Computed values

crystal  space group  system  functional  E_form [eV]
AlFe3N4  R3m, rhombohedral  neutral Fe vacancy (VFe) (site 1 of 3), 32-atom supercell, referenced to the pure elements  DFT (PBEsol)  2.32